Computed values

DFT (r2SCAN) gives Ru substituting for Al at the Σ7 (321)[-111] symmetric tilt grain boundary in CsCl-type RuAl (one antisite per 1.00 nm² of boundary area) (remark: not checked against measurements) a solute binding energy at the most stable site relative to a substitutional site in bulk RuAl, negative if bound of -0.30 eV.